First-principles data

When La3Pd4Ga7 (C2/m, no. 12) is calculated with r2SCAN meta-GGA, the spectral reflectance R(λ) at 450 nm is 55 %, the spectral reflectance R(λ) at 550 nm is 62 %, the spectral reflectance R(λ) at 633 nm is 65 % and the spectral reflectance R(λ) at 650 nm is 65 %.
We ran r2SCAN meta-GGA on Y8PdGa2 (C2/m, no. 12) and found that its spectral reflectance R(λ) at 450 nm is 46 %, its spectral reflectance R(λ) at 550 nm is 52 %, its spectral reflectance R(λ) at 633 nm is 55 % and its spectral reflectance R(λ) at 650 nm is 55 %.
We ran r2SCAN meta-GGA on Ba2Pd4CuSb3 (P-4m2, no. 115) and found that its spectral reflectance R(λ) at 450 nm is 32 %, its spectral reflectance R(λ) at 550 nm is 44 %, its spectral reflectance R(λ) at 633 nm is 47 % and its spectral reflectance R(λ) at 650 nm is 47 %.
We ran r2SCAN meta-GGA on Ca2TiPt3Ge4 (P-4m2, no. 115) and found that its spectral reflectance R(λ) at 450 nm is 48 %, its spectral reflectance R(λ) at 550 nm is 59 %, its spectral reflectance R(λ) at 633 nm is 57 % and its spectral reflectance R(λ) at 650 nm is 57 %.
We ran r2SCAN meta-GGA on Sc2Ru3Si5 (Ibam, no. 72) and found that its spectral reflectance R(λ) at 450 nm is 47 %, its spectral reflectance R(λ) at 550 nm is 44 %, its spectral reflectance R(λ) at 633 nm is 44 % and its spectral reflectance R(λ) at 650 nm is 44 %.
When LaPd2Al9 (I4_1/amd, no. 141) is calculated with r2SCAN meta-GGA, the spectral reflectance R(λ) at 450 nm is 63 %, the spectral reflectance R(λ) at 550 nm is 64 %, the spectral reflectance R(λ) at 633 nm is 67 % and the spectral reflectance R(λ) at 650 nm is 68 %.
When AgSnTeSe (R-3m, no. 166) is calculated with r²SCAN+rVV10, the spectral reflectance R(λ) at 450 nm is 38 %, the spectral reflectance R(λ) at 550 nm is 42 %, the spectral reflectance R(λ) at 633 nm is 37 % and the spectral reflectance R(λ) at 650 nm is 36 %.
We ran r²SCAN+rVV10 on Nb2PtSe2S4 (C2/m) and found that its spectral reflectance R(λ) at 450 nm is 36 %, its spectral reflectance R(λ) at 550 nm is 35 %, its spectral reflectance R(λ) at 633 nm is 33 % and its spectral reflectance R(λ) at 650 nm is 33 %.
We ran r2SCAN meta-GGA on Ca4AuIn (P2_1/m, no. 11) and found that its spectral reflectance R(λ) at 450 nm is 58 %, its spectral reflectance R(λ) at 550 nm is 60 %, its spectral reflectance R(λ) at 633 nm is 62 % and its spectral reflectance R(λ) at 650 nm is 63 %.
We ran r2SCAN meta-GGA on CsCl-type lead sulphide and found that its spectral reflectance R(λ) at 450 nm is 50 %, its spectral reflectance R(λ) at 550 nm is 43 %, its spectral reflectance R(λ) at 633 nm is 41 % and its spectral reflectance R(λ) at 650 nm is 40 %.
We ran r2SCAN meta-GGA on Hf4Ir2In5 (P2/m, no. 10) and found that its spectral reflectance R(λ) at 450 nm is 51 %, its spectral reflectance R(λ) at 550 nm is 54 %, its spectral reflectance R(λ) at 633 nm is 55 % and its spectral reflectance R(λ) at 650 nm is 56 %.
We ran r²SCAN+rVV10 on SrAu2Bi4 (Cmmm) and found that its spectral reflectance R(λ) at 450 nm is 53 %, its spectral reflectance R(λ) at 550 nm is 64 %, its spectral reflectance R(λ) at 633 nm is 69 % and its spectral reflectance R(λ) at 650 nm is 70 %.
We ran r2SCAN meta-GGA on Pd9CuSn2 (P4/mmm, no. 123) and found that its spectral reflectance R(λ) at 450 nm is 60 %, its spectral reflectance R(λ) at 550 nm is 62 %, its spectral reflectance R(λ) at 633 nm is 67 % and its spectral reflectance R(λ) at 650 nm is 67 %.
We ran r2SCAN meta-GGA on Nb2AuC (R-3m) and found that its spectral reflectance R(λ) at 450 nm is 49 %, its spectral reflectance R(λ) at 550 nm is 49 %, its spectral reflectance R(λ) at 633 nm is 49 % and its spectral reflectance R(λ) at 650 nm is 51 %.
We ran r2SCAN meta-GGA on BaZnPb (P6_3/mmc, no. 194) and found that its spectral reflectance R(λ) at 450 nm is 45 %, its spectral reflectance R(λ) at 550 nm is 40 %, its spectral reflectance R(λ) at 633 nm is 51 % and its spectral reflectance R(λ) at 650 nm is 53 %.
When Mg8PdAu2 (Immm, no. 71) is calculated with r2SCAN meta-GGA, the spectral reflectance R(λ) at 450 nm is 68 %, the spectral reflectance R(λ) at 550 nm is 61 %, the spectral reflectance R(λ) at 633 nm is 60 % and the spectral reflectance R(λ) at 650 nm is 61 %.
When BaPtGa6 (P4/mmm) is calculated with r2SCAN meta-GGA, the spectral reflectance R(λ) at 450 nm is 53 %, the spectral reflectance R(λ) at 550 nm is 53 %, the spectral reflectance R(λ) at 633 nm is 57 % and the spectral reflectance R(λ) at 650 nm is 57 %.
We ran r2SCAN meta-GGA on W2Al (P-3m1) and found that its spectral reflectance R(λ) at 450 nm is 50 %, its spectral reflectance R(λ) at 550 nm is 49 %, its spectral reflectance R(λ) at 633 nm is 45 % and its spectral reflectance R(λ) at 650 nm is 44 %.
When Pd3BiTe (P2/m, no. 10) is calculated with r2SCAN meta-GGA, the spectral reflectance R(λ) at 450 nm is 50 %, the spectral reflectance R(λ) at 550 nm is 54 %, the spectral reflectance R(λ) at 633 nm is 55 % and the spectral reflectance R(λ) at 650 nm is 55 %.
We ran r2SCAN meta-GGA on Ba2ZnIn3Al4 (P-4m2, no. 115) and found that its spectral reflectance R(λ) at 450 nm is 63 %, its spectral reflectance R(λ) at 550 nm is 60 %, its spectral reflectance R(λ) at 633 nm is 59 % and its spectral reflectance R(λ) at 650 nm is 59 %.
We ran r2SCAN meta-GGA on Zr3Pt3Zn2Al (Amm2, no. 38) and found that its spectral reflectance R(λ) at 450 nm is 51 %, its spectral reflectance R(λ) at 550 nm is 57 %, its spectral reflectance R(λ) at 633 nm is 57 % and its spectral reflectance R(λ) at 650 nm is 56 %.
We ran r2SCAN meta-GGA on Ca2MgPd (P4/mmm, no. 123) and found that its spectral reflectance R(λ) at 450 nm is 53 %, its spectral reflectance R(λ) at 550 nm is 63 %, its spectral reflectance R(λ) at 633 nm is 74 % and its spectral reflectance R(λ) at 650 nm is 75 %.
We ran r2SCAN meta-GGA on Sc6AsN2S3 (C2/m, no. 12) and found that its spectral reflectance R(λ) at 450 nm is 23 %, its spectral reflectance R(λ) at 550 nm is 25 %, its spectral reflectance R(λ) at 633 nm is 24 % and its spectral reflectance R(λ) at 650 nm is 25 %.
We ran r2SCAN meta-GGA on Hf2AlSi (Amm2) and found that its spectral reflectance R(λ) at 450 nm is 45 %, its spectral reflectance R(λ) at 550 nm is 47 %, its spectral reflectance R(λ) at 633 nm is 47 % and its spectral reflectance R(λ) at 650 nm is 48 %.
When Zr6BSb2 (P-62m) is calculated with r2SCAN meta-GGA, the spectral reflectance R(λ) at 450 nm is 38 %, the spectral reflectance R(λ) at 550 nm is 53 %, the spectral reflectance R(λ) at 633 nm is 55 % and the spectral reflectance R(λ) at 650 nm is 55 %.
When Zr4C2BiP (P-6m2, no. 187) is calculated with r2SCAN meta-GGA, the spectral reflectance R(λ) at 450 nm is 39 %, the spectral reflectance R(λ) at 550 nm is 54 %, the spectral reflectance R(λ) at 633 nm is 56 % and the spectral reflectance R(λ) at 650 nm is 56 %.
When Ir5Ga (Cmmm, no. 65) is calculated with r2SCAN meta-GGA, the spectral reflectance R(λ) at 450 nm is 64 %, the spectral reflectance R(λ) at 550 nm is 68 %, the spectral reflectance R(λ) at 633 nm is 68 % and the spectral reflectance R(λ) at 650 nm is 69 %.
When BiSn5Se6 (C2/m) is calculated with r²SCAN+rVV10, the spectral reflectance R(λ) at 450 nm is 66 %, the spectral reflectance R(λ) at 550 nm is 67 %, the spectral reflectance R(λ) at 633 nm is 62 % and the spectral reflectance R(λ) at 650 nm is 61 %.
When NiZnP (F-43m, no. 216) is calculated with r2SCAN meta-GGA, the spectral reflectance R(λ) at 450 nm is 38 %, the spectral reflectance R(λ) at 550 nm is 37 %, the spectral reflectance R(λ) at 633 nm is 26 % and the spectral reflectance R(λ) at 650 nm is 21 %.
When Sr2Pd5Au12 (R-3m, no. 166) is calculated with r2SCAN meta-GGA, the spectral reflectance R(λ) at 450 nm is 50 %, the spectral reflectance R(λ) at 550 nm is 53 %, the spectral reflectance R(λ) at 633 nm is 55 % and the spectral reflectance R(λ) at 650 nm is 56 %.
We ran r2SCAN meta-GGA on RhPt3Cu2 (P4/mmm, no. 123) and found that its spectral reflectance R(λ) at 450 nm is 64 %, its spectral reflectance R(λ) at 550 nm is 67 %, its spectral reflectance R(λ) at 633 nm is 71 % and its spectral reflectance R(λ) at 650 nm is 71 %.
We ran r2SCAN meta-GGA on Pd6Cu5Ge (Cmmm, no. 65) and found that its spectral reflectance R(λ) at 450 nm is 52 %, its spectral reflectance R(λ) at 550 nm is 60 %, its spectral reflectance R(λ) at 633 nm is 64 % and its spectral reflectance R(λ) at 650 nm is 65 %.